Formula	System	Method	Remark	Result
N on O's site in amorphous InGaZnO4	at an O site originally bonded to Ga at 1.93 Å, Zn at 1.95 Å, Ga at 1.97 Å	DD-PBE0	a learned potential made the glass; not checked against measurements, and a related check on crystals missed; a single hole may be bound too weakly; one site in one model; includes a lasting rearrangement of the glass	transition level below conduction band (+1/0) 1.37 eV; transition level above valence band (+1/0) 2.23 eV
F on O's site in amorphous In-Ga-Zn oxide (In:Ga:Zn = 1:4:1)	at an O site originally bonded to Ga at 1.83 Å, Ga at 1.87 Å, Ga at 1.97 Å	HSE	a learned potential made the glass; not checked against measurements; one site in one model; the ion has left its site, so it's more like an interstitial near a neutral vacancy	transition level below conduction band (+1/-1) -0.41 eV